{"formula": "the reaction MoHCp(CO)3* → MoH(CO)3* + (Cp)* on Mo(110) precovered with 9.1 NH per nm²", "case": "1.75 nm² cell", "xc": "rev-vdW-DF2", "remark": "this method missed its lab check on clean surfaces' barriers; the layer has a lower arrangement that the search missed; the barrier may be far too high, as the path may not begin at the reactant's lowest pose; only an estimate, as no saddle converged", "transition-state level on the energy profile, with the gas-phase reactant as zero [eV]": -1.09}
{"formula": "surface reaction H2O2_ads → OOH_ads + H_ads on Ir(111) with 7.8 × 10¹⁴ cm⁻² of preadsorbed Cl", "case": "surface cell area 1.03 nm²", "xc": "RPBE//rev-vdW-DF2", "remark": "the layer rearranges into a higher form than its reference, and a lower one may exist; the search may have missed a lower arrangement of the layer; a reactant or product has no intact minimum", "transition-state level on the energy profile, with the gas-phase reactant as zero [eV]": 1.33, "transition-state destabilisation relative to the clean surface, both energies referenced to the gas (positive = less stable) [eV]": 0.77}
{"formula": "surface reaction RuCl2(CO)3_ads → RuCl(CO)3_ads + Cl_ads on Ru(0001) with 23.6 × 10¹⁴ cm⁻² of preadsorbed B", "case": "surface cell area 1.02 nm²", "xc": "RPBE//rev-vdW-DF2", "remark": "the layer has a lower arrangement that the search missed; the saddle has no imaginary mode on a rigid slab; the search may have missed a lower arrangement of the layer; further bonds break past the saddle", "transition-state level on the energy profile, with the gas-phase reactant as zero [eV]": -0.93, "transition-state destabilisation relative to the clean surface, both energies referenced to the gas (positive = less stable) [eV]": 1.76}
{"formula": "CH3CH(CH3)OH* → CH3CH(CH3)O* + H* on Rh(111) with 2.5 Me-amd per nm²", "case": "1.57 nm² cell, Me-amd: N,N'-dimethylacetamidinate", "xc": "optB88-vdW//rev-vdW-DF2", "remark": "the same calculation in rev-vdW-DF2 missed its lab check on clean surfaces' barriers; any barrier to entering the layer is left out", "transition-state level on the energy profile, with the gas-phase reactant as zero [eV]": -0.26}